| crystal | symmetry | system | theory | remark | result |
|---|---|---|---|---|---|
| monoclinic HfO2 | P21/c, monoclinic | Sc(Hf)-Cu(i) associate, M_tot = 0 μ_B at q = +2, M_tot = 1 μ_B at q = +1 | DFT (r2SCAN) | such energies were too low in their lab check | photon energy of vertical emission on electron capture at charge +2, if radiative 3.05 eV |
| β-Ga2O3 | - | Ca(Ga)-V(O) associate, Ga site with 4 O neighbours at a mean 1.84 Å and O site with 3 Ga neighbours at a mean 1.91 Å, magnetic moment 2 μ_B at q = +3 and 1 μ_B at q = +2 | HISS | such values missed their lab check | photon energy of vertical emission on electron capture at charge +3, if radiative 2.89 eV |